DFT results

Crystal, Symmetry, Case, Method, Result
Bi2Sn2Te5, P-3m1, -, r2SCAN+rVV10, calculated density 7.11 g/cm³; energy above the convex hull of competing phases 3 meV/atom; cohesive energy 3.00 eV/atom
HgCu2O4, #12, "gap: HSE06, wavelength: 207, period: 83, width: 25, height: 125", "Meep, on r2SCAN with the gap of HSE06", extinction ratio of the wire-grid polariser at a wavelength of 207 nm 18.5 dB; WGP transmission T (λ = 207 nm) 47 %
Ga4CaO7, #15, -, "r2SCAN with the gap of HSE06, with independent particles", maximum principal index of refraction at λ = 450 nm 1.78
CoNbSi(210) surface, #62, spin-paired calculation, DFT-r2SCAN, WF 4.6 eV
sulvanite NbCu3Te4(110) surface, -, -, r2SCAN+rVV10, specific surface energy 0.7 J m-2
Al3YN4, #8, -, DFT-r2SCAN, cell volume per atom 12 A^3/atom
ScHo3O6, #148, -, Boltzmann equation in r2SCAN, "max/min LTC anisotropy at room temperature (DFT-r2SCAN + BTE) 1.14; r2SCAN BTE phonon thermal conductivity κ_ph in the direction of poorest heat conduction at room temperature 11.35 W/m·K; mean phonon Γ/ω (r2SCAN, 300 K) 1.5 %; r2SCAN BTE lattice thermal conductivity at room temperature, averaged over x, y and z 12.41 W/m·K"
orthorhombic lanthanum ferrite, -, -, DFT-HSE06, computed direct gap E_g^dir 3.66 eV; computed energy gap including spin-orbit interaction 3.65 eV
ZnSiAsP, #24, -, "a thermal average over PBEsol's bands (fitted to HSE06's, with spin-orbit coupling)", n-type conductivity effective mass from HSE06 bands 0.413 m₀
Y3CuO6, P-1, -, r2SCAN+U, net magnetic moment μ 0.0 μB per atom
Ga3Y4Ge, #25, -, DFT-r2SCAN, spin polarization of the current (negative for minority spin) 35 %; min. plasma freq. over all directions 1.84 eV; largest plasma energy ħω_p along any direction 3.78 eV; resistivity–mean free path product 25.2 10⁻¹⁶ Ω m²; best-axis resistivity scaling figure of merit ρ_0 × λ 14.6 10⁻¹⁶ Ω m²; ρλ along the worst axis 57.2 10⁻¹⁶ Ω m²
CaO3, #41, -, Boltzmann equation in r2SCAN, "relative coherence contribution to the lattice thermal conductivity at room temperature (BTE, r2SCAN) 13.38 %; ratio of the largest to the smallest principal lattice thermal conductivity at room temperature calculated with r2SCAN 1.14; r2SCAN phonon thermal conductivity κ_ph in the direction of poorest heat conduction at room temperature 2.76 W/m·K; mean phonon Γ/ω (r2SCAN, 300 K) 5.7 %; r2SCAN BTE lattice thermal conductivity at room temperature, averaged over x, y and z 3.00 W/m·K"